DFT results

ordered Ta0.5Nb0.5 (space group #166) by LDA → density of states within about 0.4 eV of the Fermi energy 0.903 states/eV per atom, ΔH_mix from the Fd-3m end members Nb and Ta -8.867 meV per atom